1. monoclinic HfO2, Co substitutional on Hf, M_tot = 2 μ_B at q = +1, M_tot = 3 μ_B at q = 0, metastable state at q = 0: DD-r2SCAN (remark: the same atoms are lower as another defect; the spin is unsure; a lower electronic state was found; such values missed their lab check) emission FWHM at 0 K for electron capture in charge state +1 0.60 eV